HSE06 on r²SCAN geometries gives a Ga atom (neighbours O at 1.87, 1.90, 1.93, 2.01 and 2.01 Å; nearest metal Ga at 2.80 Å; 2.31 Å from the defect) at interstitial H (charge +1; as a hydroxyl; nearest metals Ga at 2.3 Å, In at 2.7 Å, Ga at 3.1 Å, In at 3.3 Å and Ga at 3.3 Å) in amorphous In-Ga oxide (In:Ga = 1:2) (remark: such values missed their lab check; a learned potential made the glass) a nuclear quadrupole coupling constant C_Q of ⁷¹Ga of -20.8 MHz and a quadrupolar asymmetry parameter η$_{Q}$ of 0.61.